Calculated properties

At the PBEsol, with HSE06's band energies level, As1 P1 Si1 Zn1 in #9 (carriers: electrons) shows an electron mobility along the highest-mobility axis (full matrix elements) of 810 cm²/(V s), a μ(m*_DOS/m0)^(3/2) for electrons of 180 cm²/(V s), a momentum relaxation time τm of electrons of 130 fs, an n-type Seebeck coefficient magnitude predicted by that model for 10¹⁸ carriers/cm³ of 340 uV/K, an acoustic phonon contribution to electron resistivity (to the nearest 5%) of 25 % and an electron density-of-states effective mass (HSE06) of 0.44 m_e.

According to PBEsol, with HSE06's band energies, calcite-type GaBO3 (carriers: electrons) has an electron mobility along the highest-mobility axis (full matrix elements) of 80 cm²/(V s), a μe ⊥ c (tetragonal, trigonal or hexagonal) of 80 cm²/(V s), an electron mobility along the c axis of a tetragonal, trigonal or hexagonal crystal of 26 cm²/(V s), a μ(m*_DOS/m0)^(3/2) for electrons of 34 cm²/(V s), a momentum relaxation time τm of electrons of 21 fs and an n-type Seebeck coefficient magnitude predicted by that model for 10¹⁸ carriers/cm³ of 390 uV/K.

According to PBEsol, with HSE06's band energies, Ga2 Ge1 N4 Zn1 in #31 (carriers: electrons) has an electron mobility along the highest-mobility axis (full matrix elements) of 1300 cm²/(V s), a μ(m*_DOS/m0)^(3/2) for electrons of 120 cm²/(V s), a momentum relaxation time τm of electrons of 160 fs, an n-type Seebeck coefficient magnitude predicted by that model for 10¹⁸ carriers/cm³ of 250 uV/K, an acoustic phonon contribution to electron resistivity (to the nearest 5%) of 10 % and an electron density-of-states effective mass (HSE06) of 0.21 m_e.

According to PBEsol, with HSE06's band energies, Ge1 In1 O3 in #12 (carriers: electrons) has an electron mobility along the highest-mobility axis (full matrix elements) of 100 cm²/(V s), a μ(m*_DOS/m0)^(3/2) for electrons of 69 cm²/(V s), a momentum relaxation time τm of electrons of 26 fs, an n-type Seebeck coefficient magnitude predicted by that model for 10¹⁸ carriers/cm³ of 410 uV/K, an acoustic phonon contribution to electron resistivity (to the nearest 5%) of 5 % and an electron density-of-states effective mass (HSE06) of 0.80 m_e.